Computed values

Crystal	Space group	Functional	Volume per atom [Å³/atom]
Ba4Pd	P2/m	r2SCAN+rVV10	53